Task: estimate the DFT-PBE result for ScGaN2 (R-3m, rhombohedral) ((0001) biaxial strain, ε = +2%).
Answer: energy relative to the unstrained cell 11.91 meV/atom and mean in-plane stress, positive in tension 8.846 GPa

Task: estimate the DFT-r2SCAN result for HfSiC2 (R3m, rhombohedral) (-2% [0001] uniaxial strain).
Answer: energy relative to the unstrained cell 5.632 meV/atom and uniaxial stress, positive in tension -6.797 GPa